Computed values

1. rock-salt lanthanum nitride, +3% biaxial strain in the (001) plane, other dimensions held: AM05 theoretical band gap 0.00 eV
2. ScSr2TaO6 (Pmm2): hybrid DFT (HSE06) theoretical band gap 2.69 eV